{"compound": "zinc tungsten oxide (ZnWO4)", "space_group": "P2/c, #13", "method": "G0W0 from r2SCAN, before the exciton", "theoretical Eg (G0W0, no excitonic correction) [eV]": 4.57}
{"compound": "Y2O2(O2)", "space_group": "C2/m, #12", "method": "G0W0 from r2SCAN, before the exciton", "theoretical Eg (G0W0, no excitonic correction) [eV]": 6.54}
{"compound": "strontium metagermanate (SrGeO3)", "space_group": "P-1, #2", "method": "G0W0 from r2SCAN, before the exciton", "theoretical Eg (G0W0, no excitonic correction) [eV]": 6.55}
{"compound": "LiAl7Si2N10", "space_group": "P21, #4", "method": "G0W0 from r2SCAN, before the exciton", "theoretical Eg (G0W0, no excitonic correction) [eV]": 6.20}
{"compound": "lanthanum(III) fluoride (LaF3)", "space_group": "P63/mmc, #194", "method": "G0W0 from r2SCAN, before the exciton", "theoretical Eg (G0W0, no excitonic correction) [eV]": 11.40}
{"compound": "W2PSe4Cl3", "space_group": "R3, #146", "method": "G0W0 from r2SCAN, before the exciton", "theoretical Eg (G0W0, no excitonic correction) [eV]": 2.08}
{"compound": "CrO3", "space_group": "Ama2", "method": "G0W0 from r2SCAN, before the exciton", "theoretical Eg (G0W0, no excitonic correction) [eV]": 3.94}
{"compound": "tungstia (WO3)", "space_group": "R3, #146", "method": "G0W0 from r2SCAN, before the exciton", "theoretical Eg (G0W0, no excitonic correction) [eV]": 3.63}